Computed values

At the r²SCAN level, the (010) surface of ordered MnGe0.25Si0.75 (P2_1) shows a surface formation energy of 1.58 J/m².

According to r²SCAN, the (210) surface of pyrochlore bismuth pyrotitanate (remark: perhaps lowered by a distortion) has a surface formation energy of 0.79 J/m².